Calculated properties

Crystal & Case & Method & Remark & Result \\
\hline
pair of neutral Sc and Ti atoms in vacuum & lowest electronic state found, relative to the separated-atom limit & scalar-relativistic ωB97M-V & not checked against measurements & interaction energy at a separation of 1.8 Å 0.926 eV; interaction energy at a separation of 2 Å 0.340 eV \\
pair of neutral Ar and I atoms in vacuum & lowest electronic state found, relative to the separated-atom limit & scalar-relativistic PBE0 & not checked against measurements & interaction energy at a separation of 2 Å 5.468 eV; interaction energy at a separation of 2.2 Å 2.762 eV; interaction energy at a separation of 2.4 Å 1.361 eV; interaction energy at a separation of 2.6 Å 0.651 eV; interaction energy at a separation of 2.8 Å 0.300 eV; interaction energy at a separation of 3 Å 0.130 eV \\